Calculations on a Br atom (in Br3Sn; bonded to Sn, and to Zn of the surface; one of 2 alike) of the adsorbed product of the step O-H* + SnBr4 → O-SnBr3* + HBr on hydroxylated (0001) surface of wurtzite ZnO with 5.6 bridging OH groups per nm² (coverage 0.92 per nm²) with r2SCAN+rVV10 (remark: the slab has an unscreened polarization field; the product may have lower forms) yield a Br-Sn bond distance of 2.80 Å, an adsorbate–surface Br–Zn bond length of 2.64 Å and a perpendicular height above the outermost heavy atom of the adsorbate-free substrate of 1.3 Å.